First-principles data

Ca3Ga2Si3O12 garnet was studied in r2SCAN, where its modulus of rigidity equals 94 GPa and its tensile modulus equals 236 GPa. Pt3Au in Pm-3m was studied in r2SCAN, where its modulus of rigidity equals 57 GPa and its tensile modulus equals 158 GPa.